First-principles data

| compound | symmetry | case | method | remark | result |
|---|---|---|---|---|---|
| reaction HfCpCl3* → Hf(cyclo[CCHCHCHCH])Cl3* + H* on Hf/N-terminated HfN(100) | - | - | rev-vdW-DF2 | - | C-H distance in the transition state (breaking bond) 1.57 Å; magnitude of the transition state's imaginary frequency (rigid slab) 1065 cm-1; net Bader charge on the adsorbate in the transition state -1.36 e; zero-point correction to the forward barrier -0.17 eV |
| Hf-doped Σ5 (001) twist grain boundary in bcc Mo | - | one solute atom per 0.99 nm² | RPBE | only its sign in r2SCAN was checked against measurements | Rice-Wang change in the work of separation per solute atom (negative if embrittling) (solute at its most stable site on either fracture surface) -0.32 eV |
| V2N | P-31m | Au on V's site, rich limits set by the pure elements or spontaneous vacancies, ignoring other compounds | optB86b-vdW on r²SCAN geometries | not checked against measurements | solution energy (V-rich, Au from bulk Au) 4.34 eV; solution energy (N-rich, Au from bulk Au) 2.69 eV |
| reaction Ni(dmap)2* → Ni(CH3N(CH3)CH2C(CH3)O)(dmap)* + H* on Al/Ni-terminated NiAl(110) precovered with 1.8 dmap per nm² | - | 1.64 nm² cell, dmap: 1-dimethylamino-2-propoxide | optB88-vdW//rev-vdW-DF2 | the same calculation in rev-vdW-DF2 missed its lab check on clean surfaces' barriers; the barrier may be too high, as the path starts above the reactants' lowest state; the layer rearranges into a higher form than its reference, and a lower one may exist; the search may have missed a lower arrangement of the layer | activation barrier from the adsorbed reactant 1.57 eV; energy of the transition state relative to the gas-phase reactant 0.51 eV |
| loss of one O atom from adsorbed CO2 to the Rh(211) surface, leaving CO* and O*, at an oxygen precoverage of 7.5 atoms per nm² | - | 1.07 nm² cell | r²SCAN+rVV10//rev-vdW-DF2 | the same calculation in rev-vdW-DF2 missed its lab check on clean surfaces' barriers; the barrier may be too high, as the path starts above the reactants' lowest state; the layer rearranges into a higher form than its reference, and a lower one may exist; the slab's lower magnetic state isn't used | activation barrier from the adsorbed reactant 1.02 eV; reverse activation barrier from the separately adsorbed products 0.60 eV; energy of the transition state relative to the gas-phase reactant 0.62 eV |
| reaction Ni(iPr-amd)2* → Ni(CH3CH(CH3)NC(CH2)NCH(CH3)CH3)(iPr-amd)* + H* on Ni/Si-terminated NiSi(111) precovered with 1.3 N(CH3)2 per nm² | - | 1.54 nm² cell, iPr-amd: N,N'-diisopropylacetamidinate | optB88-vdW//rev-vdW-DF2 | the same calculation in rev-vdW-DF2 missed its lab check on clean surfaces' barriers | energy of the transition state relative to the gas-phase reactant -2.07 eV; energy of the transition state less that on the clean surface, both relative to the gas 0.52 eV |
| RuO4 adsorbed on Ru(0001) precovered with 5.9 CH3 per nm² | - | 1.02 nm² cell | RPBE//rev-vdW-DF2 | the same calculation in rev-vdW-DF2 missed its lab check on clean surfaces; an adsorbed state may be short-lived; it may split as it lands; a ligand has nearly left the adsorbed molecule | change in adsorption energy from the clean surface (positive if weaker) 1.36 eV |
| monoclinic ZrO2 | P21/c | Ca on Zr's site next to F on O's site, in its lowest form at each charge | r²SCAN | not checked against measurements | lowest principal value of the elastic dipole (positive if it expands the crystal) (charge -1, Fermi level at the valence band top) 5.7 eV; middle principal value of the elastic dipole (positive if it expands the crystal) (charge -1, Fermi level at the valence band top) 7.3 eV; highest principal value of the elastic dipole (positive if it expands the crystal) (charge -1, Fermi level at the valence band top) 13.4 eV |